Simulation summary

| Formula | System | Method | Remark | Indium-115 isotropic HFC constant [MHz] | Axial component of the ¹¹⁵In hyperfine tensor, (A∥ − a_iso)/2 [MHz] |
|---|---|---|---|---|---|
| bixbyite In2O3 | N–N defect pair (N_O–N_O), charge +1, spin 1/2, about C2 symmetry, nucleus: In with 4 O at 2.12 to 2.16 Å and 2 N at 2.22 Å, 2.22 Å from the atom with the most spin | HSE06 | the isotropic part lacks core polarization | -446 | 24.7 |